Task: estimate the r²SCAN on HSE06 geometries result for a Si vacancy neighboring substitutional As in diamond cubic Si (space group Fd-3m, cubic) (charge 0, spin 1/2, about Cs symmetry, nucleus: Si with 3 Si at 2.36 to 2.49 Å, 3.66 Å from the atom with the most spin, mean of 2 alike) (remark: the isotropic part lacks core polarization).
Answer: isotropic ²⁹Si hyperfine coupling a -33.9 MHz and axial ²⁹Si hyperfine coupling b (A∥ = a + 2b) -1.86 MHz

Q: What does DFT-r2SCAN give for interstitial O neighboring Ga-site Si in InGaZnO₄ (space group P2/m, monoclinic) (Ga and Zn ordered in rows, charge +1, C1 but nearly Cs symmetry, local vibrational mode: the 3rd highest of 4)?
A: The share of the mode's kinetic energy (on the defect's Si) is 0.39, the share of the mode's kinetic energy (on an O 1.69 Å from the defect's Si) is 0.25 and the share of the mode's kinetic energy (on an O 1.71 Å from the defect's Si) is 0.23.

Q: What does PBEsol on r²SCAN geometries give for a recoiling O atom in SiO2 (α-quartz structure, bonded to 2 Si, 180-atom cell at 0 K, kicked along [1 -0.75 -0.25 0.2], 66° from pointing at a bonded neighbour, on a line that passes 1.4 Å from the O atom 3.0 Å ahead, one trajectory after a recoil of 17.2 eV) (remark: not checked against measurements; may be off, as a trajectory didn't conserve energy well)?
A: The potential energy over the perfect crystal's (at the trajectory's highest frame) is 12.80 eV.

Q: What does RPBE//rev-vdW-DF2 give for SiHOH* on Si-terminated t-MoSi₂(112) (remark: the same calculation in rev-vdW-DF2 missed its lab check)?
A: The formation energy (against H2O(g), SiH4(g) and H2(g)) is -0.75 eV.

Task: estimate the BEEF-vdW on rescaled rev-vdW-DF2 geometries result for substitutional W at a top-layer Al site of the Al-terminated θ-CuAl₂(001) surface (remark: the same calculation in rev-vdW-DF2 missed its lab check on pure metals).
Answer: substitution energy (W taken from solid W, Al returned to solid Al) 1.68 eV and segregation energy (from the like site 4.7 Å deep, negative if this site is favored) 0.49 eV

Task: estimate the rev-vdW-DF2//r²SCAN+rVV10 result for the reaction Ru(EtCp)2 → C14H17Ru* + H* (by C-H scission; Ru(EtCp)2 = bis(ethylcyclopentadienyl)ruthenium) at a full inhibitor layer of ethanol (bound by EtOH → C2H5O* + ½ H2; 5.9 per nm²) on clean Mo(110) surface (1.54 nm² of surface per supercell) (remark: not checked against measurements).
Answer: reaction energy (from the separated reactants to the adsorbed products) -0.05 eV

Task: estimate the r²SCAN molecular dynamics result for the recoil ejection of Cl from the surface of initially bare monoclinic HfO2(-111), then modified (added HCl: 3.1 per nm²) (outermost Cl atom with 1 Cl-Hf bond to the surface, 6.016 eV recoil along the outward surface normal, 1.31 nm² cell, 0 K, single trajectory) (remark: the fragment may still share charge with the slab where its flight was stopped).
Answer: magnetic moment within the Cl's atomic spheres (at 10.3 fs) 0.00 μB, magnetic moment within the Cl's atomic spheres (at 19.3 fs) 0.00 μB, magnetic moment within the Cl's atomic spheres (at 29.8 fs) 0.00 μB, magnetic moment within the Cl's atomic spheres (at 41.8 fs) 0.00 μB and magnetic moment within the Cl's atomic spheres (at 53.8 fs) 0.00 μB

Q: What does PBE0-D3(BJ)/SMD//B3LYP-D4 give for the aqueous cleavage of the Si-Si bond of SiH(OSiH3)2-SiH3 (a cluster model of silicon's native oxide) by F⁻ (3 further explicit waters, etchant at 1 mol/L, associative path) (remark: this method missed its lab check)?
A: The Gibbs energy of the reactant complex relative to the separated reactants (25 °C) is 39.6 kJ/mol, the Gibbs energy of the first transition state relative to the separated reactants (Si-F forms, 25 °C) is 46.9 kJ/mol, the Gibbs energy of the first intermediate relative to the separated reactants (adduct, 25 °C) is 31.3 kJ/mol, the Gibbs energy of the second intermediate relative to the separated reactants (with the bond broken and a new group on the center, 25 °C) is 47.8 kJ/mol, the Gibbs energy of the third transition state relative to the separated reactants (Si-O forms, 25 °C) is 61.6 kJ/mol and the Gibbs energy of the third intermediate relative to the separated reactants (with the bond broken and a new group on the center, 25 °C) is 58.9 kJ/mol.

Task: estimate the optB88-vdW//rev-vdW-DF2 result for CH₃NCH* on Al/Co-terminated CoAl(110) (remark: the same calculation in rev-vdW-DF2 missed its lab check).
Answer: formation energy (against CH4(g), NH3(g) and H2(g)) 1.29 eV

Task: estimate the DFT-r2SCAN result for an O atom (bonded to 2 In, 1 Ga and 1 Zn; 4.00 Å from the defect) at an O vacancy (charge +2; the missing O was bonded to 2 In and 1 Ga; nearest metals In at 2.2 Å, Ga at 2.7 Å, Zn at 2.7 Å, In at 2.7 Å and Zn at 3.0 Å) in a-In–Ga–Zn–O with cation ratio In:Ga:Zn = 2:1:1 (remark: such values missed their lab check; a learned potential made the glass).
Answer: quadrupole coupling C_Q of ¹⁷O 2.98 MHz and field-gradient asymmetry η 0.47

Q: What does rev-vdW-DF2 give for SiF₂* on the Si-terminated RhSi(011) surface (MnP structure type, axes b < a < c)?
A: The shortest bond from adsorbate Si to surface Rh is 2.33 Å and the F-Si bond length within the adsorbate is 1.61 Å.

Q: What does r²SCAN + T-matrix and Boltzmann transport give for As-site Cl in cubic BAs (charge q = 0, 2S = 2, n_def = 1×10²⁰ cm⁻³) (remark: this method missed its lab check; leaves out scattering by the defect's spin or reorientation)?
A: The lattice thermal conductivity at 300 K (free paths limited by boundaries to 20 nm) is 18.0 W/(m K), the lattice thermal conductivity at 300 K (free paths limited by boundaries to 100 nm) is 43.9 W/(m K) and the lattice thermal conductivity at 300 K (free paths limited by boundaries to 1000 nm) is 77.2 W/(m K).

Task: estimate the TASK result for an O vacancy with added N near the interface of orthorhombic Hf0.5Zr0.5O2(100) on amorphous SiO2 (0.7 Å into the orthorhombic Hf0.5Zr0.5O2 from interface 1) (remark: one site in one model; a metastable level in HSE06; the same calculation in HSE06 missed its lab check).
Answer: transition level above valence band of orthorhombic Hf0.5Zr0.5O2 (0/-1) 2.07 eV

Task: estimate the rev-vdW-DF2 on r²SCAN+rVV10 geometries result for one Xe atom in glassy Si₄O₅N₂ (remark: not checked against measurements; a learned potential made the glass).
Answer: barrier to permeation (highest point of the easiest path through the glass, relative to the free gas, median over 5 cells) 4.33 eV and barrier to diffusion (highest point of the easiest path through the glass, relative to the lowest site, median over 5 cells) 4.44 eV

Task: estimate the HSE06 on r²SCAN geometries result for an O atom (bonded to 3 Ga at 1.80 to 1.92 Å) (the lower in coupling of 2 such) in non-crystalline Ga₂O₃ (sample 2, generated by quenching, no defect introduced) (remark: such values missed their lab check; a learned potential made the glass).
Answer: quadrupole coupling C_Q of ¹⁷O 4.49 MHz

Task: estimate the harmonic transition-state theory on r²SCAN+rVV10//rev-vdW-DF2 result for the elementary step Hf(N(CH₃)₂)(ads) → Hf(ads) + N(CH₃)₂(ads) on the mixed Hf/N-terminated HfN(100) surface (remark: the same calculation in rev-vdW-DF2 missed its lab check on barriers; the program warned about an electronic state).
Answer: log10 of the forward rate constant in s⁻¹ (200 °C) -0.4, log10 of the forward rate constant in s⁻¹ (300 °C) 1.9, log10 of the forward rate constant in s⁻¹ (400 °C) 3.5 and log10 of the backward rate constant in s⁻¹ (300 °C, per site at unit coverages) 8.0